{"formula": "BaSr₂Ca₄ intermetallic", "sg": "P3m1, trigonal", "case": "(112̄0) slab, 4.0 Å film", "xc": "DFT-HSE06", "remark": "doubtful", "DOS near E_F (about ±0.2 eV) [states/eV per atom]": 1.208}
{"formula": "YPd₂Sn intermetallic", "case": "(110) film, about 7 Å thick, with Ni for the outermost Pd", "xc": "DFT-PBEsol", "DOS near E_F (about ±0.2 eV) [states/eV per atom]": 0.525}
{"formula": "Rh6CuAl5", "sg": "Cmmm", "case": "(010) surface, 18.8 Å film", "xc": "DFT-r2SCAN", "DOS near E_F (about ±0.2 eV) [states/eV per atom]": 0.350}
{"formula": "LaNiCuSi2", "sg": "I-4m2", "case": "(100) surface, 4.1 Å film", "xc": "AM05", "remark": "doubtful", "DOS near E_F (about ±0.2 eV) [states/eV per atom]": 0.635}
{"formula": "Mo₂Si₃C₅(010)", "sg": "Imm2, orthorhombic", "case": "15.3 Å film", "xc": "DFT-PBEsol", "DOS near E_F (about ±0.2 eV) [states/eV per atom]": 0.541}
{"formula": "BaAl₂Sn₂ intermetallic", "sg": "P4/nmm, tetragonal", "case": "(100) slab, 10.1 Å film", "xc": "DFT-HSE06", "DOS near E_F (about ±0.2 eV) [states/eV per atom]": 0.293}
{"formula": "PtCuZn3", "sg": "C2/c", "case": "(001) surface, 4.3 Å film", "xc": "r²SCAN+SOC", "remark": "doubtful", "DOS near E_F (about ±0.2 eV) [states/eV per atom]": 0.369}
{"formula": "MgInSnBi", "sg": "P4mm", "case": "(110) surface, 7.3 Å film", "xc": "MGGAC", "DOS near E_F (about ±0.2 eV) [states/eV per atom]": 0.531}
{"formula": "MgZr₃ intermetallic", "sg": "R3̄m, rhombohedral", "case": "(112̄0) slab, 12.7 Å film", "xc": "DFT-PBEsol", "DOS near E_F (about ±0.2 eV) [states/eV per atom]": 1.237}
{"formula": "Hf₂O (hafnium oxide)", "case": "(001) film, about 8 Å thick, with Ti for the outermost Hf", "xc": "DFT-PBEsol", "DOS near E_F (about ±0.2 eV) [states/eV per atom]": 0.932}
{"formula": "VCoSi (vanadium cobalt silicide)", "sg": "Pnma, orthorhombic", "case": "(001) slab, 10.1 Å film", "xc": "optPBE-vdW", "DOS near E_F (about ±0.2 eV) [states/eV per atom]": 1.086}
{"formula": "HfNb₂Sn intermetallic", "sg": "P2₁/m, monoclinic", "case": "(010) slab, 5.4 Å film", "xc": "SCAN+rVV10", "DOS near E_F (about ±0.2 eV) [states/eV per atom]": 1.128}